Calculated properties

CsLiH₂ (R3m)
functional: RPA@r²SCAN
formation enthalpy: -0.11 eV per atom